DFT results

## Ca2PBr [R-3m]
GLLB-SC results
calculated bandgap energy: 3.2 eV

## Pb$_3$Sn$_3$S$_4$Se$_2$ [P3m1], +1% strain applied along the [0001] axis
LDA results
average volume per atom: 25 Å^3/atom

## Ta2V3Mn [R-3m], on the lattice of Zr2V3Mn
r2SCAN results
remark: without LO-TO splitting
highest optical phonon frequency at Γ: 356 cm⁻¹

## tin(IV) oxide [P6$_3$22]
HSE06 results
calculated bandgap energy: 3.9 eV
lab value: SnO2 (rutile, P42/mnm): band gap 3.54 eV (298 K, direct)

## Pd2PtSe6 [R-3]
PET-OMat-S (machine-learned potential) results
remark: doubtful: it includes the strain energy of another functional's geometry
mixing enthalpy with respect to P-3m1 PdSe$_2$ and P-3m1 PtSe$_2$: 1.972 meV atom⁻¹

## Bi$_2$Pt [Fm-3m]
r2SCAN results
bulk elastic modulus: 94 GPa

## YScS$_3$ [C2/m]
rVV10 results
bulk elastic modulus: 39 GPa

## PbSn4SeTe4 [I4mm], +1% biaxial strain in the (100) plane
N12 results
average volume per atom: 32 Å^3/atom